DFT results

| formula | space group | method | E_f [eV per atom] |
|---|---|---|---|
| BiInSeS₂ | P2₁/m, no. 11 | r2SCAN meta-GGA | -0.6 |
| In₄As₃P | Pmm2, no. 25 | r2SCAN+rVV10 | -0.4 |
| CaPdCu | Imma, no. 74 | r2SCAN meta-GGA | -0.5 |
| ThFeCo₄Si₃ | P4/mmm, no. 123 | r2SCAN meta-GGA | -0.6 |